First-principles data

compound, space group, system, method, remark, substitution energy E_sub [eV]
Ti4GeSi7, "C2, No. 5", "Ta_Ti defect (site 2 of 3), 1 in 8", PET-OMat-S (machine-learned potential), -, 0.2
AlIn4Sb5, "Cm, No. 8", "Si_In defect (site 1 of 4), 1 in 12", r2SCAN+rVV10, doubtful: it includes the strain energy of another functional's geometry, 1.4
Al2Zn, "Immm, No. 71", "Ge_Al defect, 1 in 18", PET-MAD-S 1.6 (machine-learned potential), -, 0.4
AlBiIn3Sb3, "R3m, No. 160", "Ge_Al defect, 1 in 4", MACE-MPA-0 (machine-learned potential), -, 0.8